Simulation summary

1. Mn3Co3Ga2 (Pmmm): r²SCAN resistivity–mean free path product along the worst axis 15.3 ×10⁻¹⁶ Ω m², degree of spin polarization of the current 65 %
2. MgCu15Zn4 (P4/mmm): r²SCAN resistivity–mean free path product along the worst axis 8.14 ×10⁻¹⁶ Ω m²
3. orthorhombic Ca3Zn6Sn5 (#59): r²SCAN resistivity–mean free path product along the worst axis 36.6 ×10⁻¹⁶ Ω m²
4. SrLa5Te8 (I-4): r2SCAN+rVV10 resistivity–mean free path product along the worst axis 53.3 ×10⁻¹⁶ Ω m²
5. orthorhombic Cu4Au4Zn3 (#71): r²SCAN resistivity–mean free path product along the worst axis 10.8 ×10⁻¹⁶ Ω m²
6. CaYCu2 (P4/mmm): r²SCAN resistivity–mean free path product along the worst axis 12.7 ×10⁻¹⁶ Ω m²
7. rhombohedral Mg3Hf2 (#166): r²SCAN resistivity–mean free path product along the worst axis 29.6 ×10⁻¹⁶ Ω m²
8. rhombohedral Rb10Au4Se (#166): r²SCAN resistivity–mean free path product along the worst axis 164 ×10⁻¹⁶ Ω m², degree of spin polarization of the current -7 %
9. tetragonal NaCe4S5 (#87): r²SCAN resistivity–mean free path product along the worst axis 31.7 ×10⁻¹⁶ Ω m², degree of spin polarization of the current -14 %
10. monoclinic Y4PtPSe2 (#10): r²SCAN resistivity–mean free path product along the worst axis 32.2 ×10⁻¹⁶ Ω m²
11. Zr3RuCu2 (P4/mmm): r²SCAN resistivity–mean free path product along the worst axis 35.3 ×10⁻¹⁶ Ω m², degree of spin polarization of the current -25 %
12. hexagonal ScMn6Ge6 (#191): r²SCAN resistivity–mean free path product along the worst axis 90.5 ×10⁻¹⁶ Ω m²
13. orthorhombic Ca3Ni6Sb5 (#59): r²SCAN resistivity–mean free path product along the worst axis 42.6 ×10⁻¹⁶ Ω m²
14. rhombohedral VNiRh2 (#166): r²SCAN resistivity–mean free path product along the worst axis 14.4 ×10⁻¹⁶ Ω m², degree of spin polarization of the current -7 %
15. trigonal Ca4Mg3In2 (#164): r²SCAN resistivity–mean free path product along the worst axis 25.2 ×10⁻¹⁶ Ω m²
16. Sc3Co4P4 (Immm): r²SCAN resistivity–mean free path product along the worst axis 117 ×10⁻¹⁶ Ω m²
17. EuOsRhB2 (F222): r²SCAN resistivity–mean free path product along the worst axis 32.7 ×10⁻¹⁶ Ω m², degree of spin polarization of the current -49 %
18. tetragonal Pt4Zn3In (#139): r²SCAN resistivity–mean free path product along the worst axis 16.3 ×10⁻¹⁶ Ω m²
19. monoclinic La6Si2SbTe3 (#12): r2SCAN+rVV10 resistivity–mean free path product along the worst axis 59.3 ×10⁻¹⁶ Ω m²
20. tetragonal FeNi12In3 (#123): r²SCAN resistivity–mean free path product along the worst axis 21.0 ×10⁻¹⁶ Ω m², degree of spin polarization of the current 47 %
21. tetragonal SrZrIr2Al (#119): r²SCAN resistivity–mean free path product along the worst axis 22.4 ×10⁻¹⁶ Ω m²
22. tetragonal La2BC2 (#139): r²SCAN resistivity–mean free path product along the worst axis 26.1 ×10⁻¹⁶ Ω m²
23. hexagonal MoOs3 (#194): r²SCAN resistivity–mean free path product along the worst axis 10.1 ×10⁻¹⁶ Ω m²
24. Co7Ni5 (Pmm2): r²SCAN resistivity–mean free path product along the worst axis 10.7 ×10⁻¹⁶ Ω m², degree of spin polarization of the current 71 %